Computed values

formula	method	remark	result
Pm-3m BaSnO3(100) on Fm-3m NaH(100)	r2SCAN+rVV10 with HSE06 band edges	-	valence offset (film less substrate) -2.09 eV; conduction offset (film less substrate) -4.40 eV
TiO2 (101) [I4_1/amd]/SnWO4 (010) [Pnna] stack	r2SCAN+rVV10 with HSE06 band edges	-	valence offset (film less substrate) -2.98 eV; conduction offset (film less substrate) -1.17 eV
AlInAs2 (112) [P-4m2] [zincblende (110)]/LaScO3 (001) [Pnma] stack	r2SCAN+rVV10 with HSE06 band edges	-	valence offset (film less substrate) 3.01 eV; conduction offset (film less substrate) -1.44 eV
Zr3GeO8 (001) [I-42m]/HfZrO4 (001) [P2_1] [ferroelectric hafnia (100)] stack	r2SCAN+rVV10 with HSE06 band edges	-	valence offset (film less substrate) -0.22 eV; conduction offset (film less substrate) -0.23 eV
I-42d CdSnAs2(100) on F-43m InP(100), fit 2	hybrid DFT (HSE06)	not checked against measurements	valence offset (film less substrate) 0.48 eV; conduction offset (film less substrate) -0.72 eV
Pr2O3 (0001) [P-3m1]/BaCu4S3 (010) [Cmcm] stack	r2SCAN+rVV10 with HSE06 band edges	4f levels left out	valence offset (film less substrate) -2.88 eV; conduction offset (film less substrate) 1.45 eV
GeTe (110) [Fm-3m]/B6As (10-11) [R-3m] stack	r2SCAN+rVV10 with HSE06 band edges	-	valence offset (film less substrate) 1.93 eV; conduction offset (film less substrate) -1.18 eV
PbSe (110) [Fm-3m]/La2TiO5 (001) [Pnma] stack	r2SCAN+rVV10 with HSE06 band edges	-	valence offset (film less substrate) 2.55 eV
AlGaAs2 (112) [P-4m2] [zincblende (110)]/CdSiAs2 (110) [I-42d] stack, coincidence cell 3	r2SCAN+rVV10 with HSE06 band edges	not checked against measurements	valence offset (film less substrate) -0.08 eV; conduction offset (film less substrate) 0.22 eV
MgMoN2 (10-12) [P6_3/mmc]/CdSnP2 (100) [I-42d] stack	r2SCAN+rVV10 with HSE06 band edges	-	valence offset (film less substrate) 0.51 eV; conduction offset (film less substrate) 0.59 eV
GaP (110) [F-43m]/ZnGeAs2 (110) [I-42d] stack	hybrid DFT (HSE06)	not checked against measurements	valence offset (film less substrate) -0.61 eV; conduction offset (film less substrate) 0.56 eV
Ge (111) [Fd-3m]/LaNbO4 (22-1) [C2/c] stack	r2SCAN+rVV10 with HSE06 band edges	-	valence offset (film less substrate) 3.67 eV; conduction offset (film less substrate) -0.92 eV
I-42d AgGaTe2(101) on I-42d CdSnAs2(101), fit 2	r2SCAN+rVV10 with dielectric-dependent hybrid r2SCAN band edges	this method missed its lab check	valence offset (film less substrate) -0.34 eV; conduction offset (film less substrate) 0.63 eV
AgAlSe2 (103) [I-42d]/CuGaTe2 (103) [I-42d] stack	hybrid DFT (HSE06)	not checked against measurements	valence offset (film less substrate) -1.22 eV; conduction offset (film less substrate) -0.12 eV
LaCuOS (102) [P4/nmm]/Cu2GeSe3 (010) [Cc] stack	r2SCAN+rVV10 with HSE06 band edges	-	valence offset (film less substrate) -0.10 eV; conduction offset (film less substrate) 2.28 eV
R-3m KLaS2(0001) on P-3m1 Ge2Sb2Te5(0001)	r2SCAN+rVV10 with HSE06 band edges	-	valence offset (film less substrate) 0.11 eV; conduction offset (film less substrate) 3.23 eV